Calculated properties

We ran r²SCAN+U on MoSrF7 (space group P21, monoclinic) and found that its μ0M is 0.10 T.
When PdHoLaTe3 (space group P21/m, monoclinic) is calculated with HSE (remark: 4f levels left out), the calculated minimum direct band gap is 0.23 eV.
When C30H30N6O4 (space group P-1, triclinic) is calculated with r²SCAN+rVV10, the average Bader volume of C is 9.2 Å3, the average Bader volume of H is 5.8 Å3, the average Bader volume of O is 13.7 Å3 and the average Bader volume of N is 18.1 Å3.
We ran r²SCAN+U on MgNiFe4O8 (space group C2/m) and found that its convex hull distance ΔE_hull is 1 meV per atom and its calculated density is 4.93 g/cm^3.
When AuBa5O (space group C2/c, monoclinic) is calculated with r²SCAN, the ρλ product along the least favorable axis is 80.8 ×10⁻¹⁶ Ω m² and the current spin polarisation P is -10 %.
We ran r²SCAN on Cu2Ce2O2TeSe (space group P4mm, tetragonal) and found that its μ0M is 0.15 T.
When CuCr(NH3)4O4 (space group C2/c) is calculated with HSE, the calculated minimum direct band gap is 3.42 eV.
We ran HSE on Au(SeH)Se (space group C2/m) and found that its calculated Eg is 0.29 eV.
We ran r²SCAN on Ca2Au3Ga4 (space group Cmce) and found that its NN Au–Ga separation is 2.62 Å and its NN Ca–Ga separation is 3.13 Å.
We ran r²SCAN on AuMoZrHf (space group P4mm, tetragonal) and found that its density of states at the Fermi level is 0.73 per eV per atom.
When FeCrGe (space group P-3m1, trigonal) is calculated with r²SCAN, the magnetic moment per atom is 0.34 μB/atom.
We ran r²SCAN on Rh3TiHf4 (space group Pmmm, orthorhombic) and found that its NN Hf–Rh separation is 2.79 Å and its NN Hf–Ti separation is 2.84 Å.
When TaPd9Zn2 (space group P4/mmm) is calculated with r²SCAN, the Drude plasma frequency is 3.85 eV, the RMS Fermi velocity is 3.65 ×10⁵ m/s, the ρ0 × λ is 14.3 ×10⁻¹⁶ Ω m², the minimum unscreened plasma frequency is 2.65 eV, the Drude plasma energy (maximum over directions) is 4.33 eV and the ρλ product along the best axis is 12.1 ×10⁻¹⁶ Ω m².
We ran r²SCAN on Ga3Rh2Ca2 (space group C2/m, monoclinic) and found that its unscreened Drude plasma energy is 3.67 eV, its minimum unscreened plasma energy over polarizations is 2.91 eV, its energy of the lowest plasmon mode is 13.81 eV, its negative of the ratio of the real to the imaginary part of the permittivity at 633 nm is 0.18, its percentage of solar radiation absorbed by an opaque slab is 44 % and its visible light transmittance of a 10 nm film is 37 %.
When ScRb2Si4O10F (space group P21/m, monoclinic) is calculated with HSE, the calculated minimum direct band gap is 6.89 eV and the calculated band gap with SOC is 6.86 eV.
We ran r²SCAN on Co3NbTi2 (space group Imma, orthorhombic) and found that its average Bader volume of Ti is 9.9 Å3, its average Bader volume of Nb is 14.8 Å3 and its average Bader volume of Co is 16.0 Å3.
We ran r²SCAN on NbTlLi2S4 (space group I-42m, tetragonal) and found that its conduction-band effective mass is 1.70 m0.
We ran r²SCAN on YAuSi (space group Pmmm) and found that its absorptive part of the interband relative permittivity at 0.5 eV is 20, its absorptive part of the interband relative permittivity at 0.75 eV is 19, its absorptive part of the interband relative permittivity at 1 eV is 18, its absorptive part of the interband relative permittivity at 1.25 eV is 16, its absorptive part of the interband relative permittivity at 1.5 eV is 14 and its absorptive part of the interband relative permittivity at 2 eV is 13.
When SrRb4Cl6 (space group R-3c, rhombohedral) is calculated with r²SCAN+rVV10, the E(VB) − E(VB−1) is 0.00 eV.
When Al4AuPt2 (space group C2/m, monoclinic) is calculated with r²SCAN, the mean Bader charge on platinum atoms is -3.12 e, the mean Bader charge on gold atoms is -1.60 e and the mean Bader charge on aluminum atoms is 1.96 e.
We ran r²SCAN on Li3PaSe4 (space group P2/c) and found that its protactinium electric field gradient (Vzz) is 4.55 ×10²¹ V/m² and its asymmetry parameter η of the Pa EFG tensor is 0.75.
We ran r²SCAN+rVV10 on C16H24O6 (space group P-1, triclinic) and found that its NN H–O separation is 1.01 Å, its NN C–H separation is 1.09 Å, its NN C–O separation is 1.24 Å and its shortest C–C bond length is 1.36 Å.
We ran HSE on AgBi3O6 (space group P2/m) and found that its calculated Eg is 1.51 eV.
When Ag2CaO4 (space group Pbcm, orthorhombic) is calculated with HSE, the calculated minimum direct band gap is 2.29 eV and the calculated band gap with SOC is 2.21 eV.
When GaCoTh (space group P-62m, hexagonal) is calculated with r²SCAN, the Drude plasma frequency is 3.01 eV, the RMS Fermi velocity is 3.14 ×10⁵ m/s, the ρ0 × λ is 17.8 ×10⁻¹⁶ Ω m², the minimum unscreened plasma frequency is 2.63 eV, the Drude plasma energy (maximum over directions) is 3.65 eV and the ρλ product along the best axis is 12.5 ×10⁻¹⁶ Ω m².
We ran r²SCAN on Zr2ON2 (space group P1, triclinic) and found that its NN Zr–N separation is 2.07 Å and its NN Zr–O separation is 2.10 Å.
We ran r²SCAN on Au5Hf3 (space group P4/mmm, tetragonal) and found that its total spin magnetic moment with spin-orbit coupling is 0.00 μB per formula unit.
We ran r²SCAN shifted to the HSE06 gap on HgTiO3 (space group R-3c) and found that its long-wavelength index of refraction is 2.56, its electronic part of the relative permittivity (εel) is 6.57, its refractive index at 589 nm is 2.73, its birefringence in the long-wavelength limit is 0.102, its optical anisotropy Δn (589 nm) is 0.116 and its Abbe number is 12.
We ran r²SCAN on TiFeP (space group P21/m) and found that its average Bader volume of Ti is 9.4 Å3, its average Bader volume of Fe is 11.4 Å3 and its average Bader volume of P is 16.8 Å3.
We ran r²SCAN on Cu3Y5 (space group P4/mmm, tetragonal) and found that its absorptive part of the interband relative permittivity at 0.5 eV is 72, its absorptive part of the interband relative permittivity at 0.75 eV is 47, its absorptive part of the interband relative permittivity at 1 eV is 36, its absorptive part of the interband relative permittivity at 1.25 eV is 25, its absorptive part of the interband relative permittivity at 1.5 eV is 17 and its absorptive part of the interband relative permittivity at 2 eV is 11.
When WCr2BiO8 (space group Cmmm, orthorhombic) is calculated with r²SCAN+U, the Cr NQCC (absolute value) is 6.57 MHz, the frequency of the uppermost Cr NQR line is 3.29 MHz, the tungsten electric field gradient (Vzz) is 4.32 ×10²¹ V/m² and the asymmetry parameter η of the W EFG tensor is 0.92.
We ran r²SCAN on NiZn15 (space group P-6m2) (remark: metallic, and in good metals electrons carry most of the heat) and found that its B/G is 2.04, its longitudinal sound velocity is 4.68 km/s, its shear-wave speed cs is 2.55 km/s, its average sound velocity is 2.84 km/s, its TD is 354 K and its minimum phonon thermal conductivity is 0.95 W/m-K.